DFT results

Task: estimate the HSE06 hybrid DFT result for a Se-on-Cl substitution (SeCl) (12-fold site) in Ba2SrCl6 (P-62m) (1 in 36).
Answer: substitution energy 3.3 eV

Task: estimate the rev-vdW-DF2 result for a Br-on-S substitution (BrS) (next to 1 Pt and 2 Sn) in Sn2PtS6 (C2/m) (1 in 18).
Answer: substitution energy 0.4 eV

Q: What does SevenNet-0 (machine-learned potential) give for an Al-on-B substitution (AlB) in IrB (P63/mmc) (1 in 16)?
A: The substitution energy is -0.2 eV.

Q: What does SCAN+rVV10 give for a Pd-on-Rh substitution (PdRh) in LaRhSb2 (C2/m) (1 in 8) (remark: doubtful: it includes the strain energy of another functional's geometry)?
A: The substitution energy is -0.2 eV.

Task: estimate the DFT (PBEsol) result for a F-on-N substitution (FN) (next to 6 Hf) in Hf3ZrN2 (P-3m1) (1 in 12).
Answer: substitution energy 0.8 eV

Task: estimate the r2SCAN meta-GGA result for Hg substituting for In in AgZnInSe3 (Cm) (1 in 6).
Answer: substitution energy 1.6 eV

Q: What does DFT (PBEsol) give for a Si-on-As substitution (SiAs) (site 1 of 2) in Al2PAs (C222) (1 in 12)?
A: The substitution energy is 2.3 eV.

Task: estimate the PET-OMat-S (machine-learned potential) result for Ca substituting for Ti in 1T-TiS2 (P-3m1) (1 in 9) (remark: doubtful: it includes the strain energy of another functional's geometry).
Answer: substitution energy 1.9 eV

Task: estimate the MACE-MPA-0 (machine-learned potential) result for a Zn-on-Hg substitution (ZnHg) in CdHgS2 (R3m) (1 in 7).
Answer: substitution energy -1.3 eV

Q: What does optPBE-vdW give for W substituting for Zr (site 2 of 2) in LaZr4Se8 (R-3m) (1 in 16) (remark: doubtful: it includes the strain energy of another functional's geometry)?
A: The substitution energy is 3.9 eV.

Q: What does r2SCAN meta-GGA give for Co substituting for Mn in LaMnAl3 (R-3m) (1 in 7)?
A: The substitution energy is -0.7 eV.

Q: What does HSE06 hybrid DFT give for a Ga-on-Ge substitution (GaGe) (next to 1 S and 5 Te) in Ge6SSeTe4 (Pm) (1 in 24)?
A: The substitution energy is -0.2 eV.

Task: estimate the DFT (PBEsol) result for In substituting for Ge in Ta2V2GeSi (P4mm) (1 in 4).
Answer: substitution energy 2.3 eV

Task: estimate the SOGGA result for a Fe-on-Ni substitution (FeNi) in CoNi2Sn4 (R-3m) (1 in 8) (remark: doubtful: it includes the strain energy of another functional's geometry).
Answer: substitution energy 0.8 eV

Task: estimate the BEEF-vdW result for a Nb-on-Cr substitution (NbCr) in CrIr3 (Pm-3m) (1 in 8) (remark: doubtful: it includes the strain energy of another functional's geometry).
Answer: substitution energy -1.2 eV

Task: estimate the r2SCAN+rVV10 result for Nb substituting for Ir in L10 VIr (P4/mmm) (1 in 16).
Answer: substitution energy 1.0 eV

Task: estimate the DFT-LDA result for a Re-on-Ti substitution (ReTi) in Ti3Pt (Pm-3n) (1 in 24) (remark: doubtful: it includes the strain energy of another functional's geometry).
Answer: substitution energy -0.2 eV

Q: What does DFT (PBEsol) give for a Zr-on-Hf substitution (ZrHf) in Ba2HfSe4 (P21/m) (1 in 4)?
A: The substitution energy is 0.0 eV.

Q: What does DFT (PBEsol) give for a Ru-on-Fe substitution (RuFe) in FeGa3 (P42/mnm) (1 in 8)?
A: The substitution energy is -0.3 eV.

Q: What does r2SCAN+D4 give for Se substituting for C in Al4CO4 (Cmc21) (1 in 6)?
A: The substitution energy is 4.2 eV.

Task: estimate the DFT (PBEsol) result for a Ni-on-Ir substitution (NiIr) in La2Ir3Ga (R-3m) (1 in 12).
Answer: substitution energy 0.5 eV

Q: What does DFT (PBEsol) give for a Zn-on-In substitution (ZnIn) (next to 2 As and 2 Sb) in In3Al3As4Sb2 (P2) (1 in 6)?
A: The substitution energy is 0.4 eV.

Task: estimate the DFT (PBEsol) result for Ru substituting for Ti in TiRh3 (Pm-3m) (1 in 8).
Answer: substitution energy 2.5 eV

Task: estimate the r2SCAN+SOC result for Ca substituting for Mg (site 2 of 2) in Mg3Zn4O7 (Imm2) (1 in 6) (remark: doubtful: it includes the strain energy of another functional's geometry).
Answer: substitution energy 0.0 eV

Q: What does HSE06 hybrid DFT give for a Sn-on-Ag substitution (SnAg) (site 1 of 2) in Ag3PS4 (Pmn21) (1 in 12) (remark: doubtful: it includes the strain energy of another functional's geometry)?
A: The substitution energy is 1.3 eV.

Task: estimate the PET-OMat-S (machine-learned potential) result for a Ru-on-Fe substitution (RuFe) in Fe2CoPt3Ni2 (Pmmm) (1 in 8).
Answer: substitution energy 1.1 eV

Task: estimate the r2SCAN meta-GGA result for a Ge-on-Se substitution (GeSe) in β-GaSe (P63/mmc) (1 in 16) (remark: doubtful: it includes the strain energy of another functional's geometry).
Answer: substitution energy 2.9 eV

Task: estimate the DFT-LDA result for a Ti-on-vanadium substitution (Ti_V) in NiV2Se6 (C2/m) (1 in 6) (remark: doubtful: it includes the strain energy of another functional's geometry).
Answer: substitution energy -0.9 eV

Q: What does BEEF-vdW give for Ca substituting for Y in LaY2Ir7Cu2 (C2/m) (1 in 6) (remark: doubtful: it includes the strain energy of another functional's geometry)?
A: The substitution energy is 1.1 eV.

Task: estimate the DFT (PBEsol) result for a Sn-on-Al substitution (SnAl) in Ti2AgAl3 (R-3m) (1 in 12).
Answer: substitution energy 0.6 eV

Task: estimate the DFT (PBEsol) result for S substituting for Cl in a sheet of TeAsCl (1 in 12).
Answer: substitution energy 1.7 eV

Task: estimate the HSE06 hybrid DFT result for a Pt-on-Ge substitution (PtGe) in Y5Ge3 (P63/mcm) (1 in 12).
Answer: substitution energy 0.1 eV